First-principles data

ζ-Fe2N-type ditungsten carbide(1 1 1) surface, W termination above W, W and 2 C | r²SCAN | outer atoms move out from slab middle (W): -0.28 Å
Mg4NiO5(1 0 1) surface (No. 12), Mg4NiO5 termination above Mg4NiO5 | r2SCAN+U | outer atoms move out from slab middle (Mg): -0.02 Å | outer atoms move out from slab middle (O): 0.02 Å | outer atoms move out from slab middle (Ni): -0.04 Å
pseudocubic Si3P4(1 0 0) surface (No. 215), a half-occupied layer of Si termination above 2 P | r²SCAN | outer atoms move out from slab middle (Si): -0.21 Å
ZrFe6Ge6 (P6/mmm), (10-11) surface, ending in 2 Ge over 3 Fe | r²SCAN | outer atoms move out from slab middle (Ge): 0.00 Å
CeZnTl(10-10) surface (No. 194), ZnTl termination above 2 Ce | r²SCAN | outer atoms move out from slab middle (Zn): 0.04 Å | outer atoms move out from slab middle (Tl): 0.18 Å
TiMnSi2(0 1 0) surface (No. 55), a half-occupied layer of Mn termination above 2 Ti | r²SCAN | outer atoms move out from slab middle (Mn): 0.06 Å
SrZrO3 (strontium zirconate) (No. 62), (1 0 0) slab, 2 O termination above SrO | r²SCAN | outer atoms move out from slab middle (O): -0.33 Å
CdC12N2H10Br2(1 -1 1) surface (No. 2), 2 H termination above CdC12N2H6Br2 | r2SCAN+rVV10 | outer atoms move out from slab middle (H): 0.00 Å
Ca3PtZn3(1 0 0) surface (No. 12), Ca termination above Zn | r²SCAN | outer atoms move out from slab middle (Ca): -0.30 Å
Zr3GaC(0 1 0) surface (No. 63), a half-occupied layer of Ga termination above 2 Zr | r²SCAN | outer atoms move out from slab middle (Ga): -0.22 Å
YGe(1 0 3) surface (No. 141), Y termination above Y and 2 Ge | r²SCAN | outer atoms move out from slab middle (Y): -0.15 Å
RbTiBr3(0 1 0) surface (No. 2), RbBr termination above 2 Br | r2SCAN+U+rVV10 | outer atoms move out from slab middle (Br): 0.04 Å | outer atoms move out from slab middle (Rb): -0.40 Å
Tl3VSe4 (I-43m), (110) surface, ending in half a plane of Tl over Se | r2SCAN+rVV10 | outer atoms move out from slab middle (Tl): -0.44 Å
Fe2O(SO4)2(1 1 -1) surface (No. 12), O (out of OS) termination above O, S (out of OS) and O | r2SCAN+U | outer atoms move out from slab middle (O): 0.01 Å
ZrNb2C3 (Immm), (001) surface, ending in half a plane of ZrC over NbC | r²SCAN | outer atoms move out from slab middle (C): -0.21 Å | outer atoms move out from slab middle (Zr): -0.17 Å
NbRhP (Pnma), (100) surface, ending in Nb over Rh | r²SCAN | outer atoms move out from slab middle (Nb): -0.42 Å
NiAs-type CrSb (P63/mmc), (0001) surface, ending in half a plane of Sb over Cr | r²SCAN | outer atoms move out from slab middle (Sb): -0.12 Å
YMo6Se8(11-20) surface (No. 148), a half-occupied layer of Se termination above a half-occupied layer of Se and Mo | r²SCAN | outer atoms move out from slab middle (Se): 0.05 Å
ZnPt2AuO6(0 1 0) surface (No. 65), a half-occupied layer of ZnAu termination above 2 O | r²SCAN | outer atoms move out from slab middle (Zn): -0.80 Å | outer atoms move out from slab middle (Au): 0.17 Å
LuPS4 (lutetium thiophosphate) (No. 14), (0 1 0) slab, a half-occupied layer of S termination above a half-occupied layer of S, Lu, PS, 2 S, PS, Lu, 2 S, 2 S and Lu | r2SCAN+rVV10 | outer atoms move out from slab middle (S): -0.27 Å
Dy3CuGeS7(10-10) surface (No. 173), a half-occupied layer of Cu termination above 2 S | r²SCAN | outer atoms move out from slab middle (Cu): -0.70 Å
Y2Mo3Si4(0 0 1) surface (No. 14), a half-occupied layer of Mo termination above Y | r²SCAN | outer atoms move out from slab middle (Mo): -0.32 Å
BaGe2S5 (Fd-3m), (100) surface, ending in S over 2 S (out of Ge2S2), half a plane of Ba, 2 Ge (out of Ge2S2) and 4 S | r2SCAN+rVV10 | outer atoms move out from slab middle (S): 0.04 Å
HfZr3Ru4(10-11) surface (No. 166), a half-occupied layer of Hf termination above Ru | r²SCAN | outer atoms move out from slab middle (Hf): -0.23 Å
Ta2Ni3S8 (Pbam), (110) surface, ending in Ni over S, S and Ta | r²SCAN | outer atoms move out from slab middle (Ni): -0.13 Å
Ag2CdGeS4(1 0 0) surface (No. 33), AgCdS2 termination above GeS | r²SCAN | outer atoms move out from slab middle (Cd): -0.66 Å | outer atoms move out from slab middle (Ag): -0.64 Å
AgInMo2O8 (silver indium molybdate) (No. 164), (10-11) slab, a half-occupied layer of Ag termination above O | r²SCAN | outer atoms move out from slab middle (Ag): -0.52 Å
TaMoN(1 0 0) surface (No. 129), a half-occupied layer of TaMoN termination above TaMoN | r²SCAN | outer atoms move out from slab middle (Ta): -0.38 Å | outer atoms move out from slab middle (Mo): -0.11 Å | outer atoms move out from slab middle (N): -0.12 Å
C26H24MnN6O2S2(0 0 1) surface (No. 2), a half-occupied layer of Mn termination above H, CN, N, C, C2H and HN | r2SCAN+rVV10 | outer atoms move out from slab middle (Mn): -1.01 Å
AgVP2S6 (P2/c), (100) surface, ending in S over 2 S | r2SCAN+rVV10 | outer atoms move out from slab middle (S): 0.04 Å
NaYbP2S6(0 0 1) surface (No. 2), S (out of PS) termination above S and P | r2SCAN+rVV10 | outer atoms move out from slab middle (S): -0.74 Å
Y6PtS5(1 3 1) surface (No. 12), Y6PtS5 termination above Y6PtS5 | r²SCAN | outer atoms move out from slab middle (Pt): 0.03 Å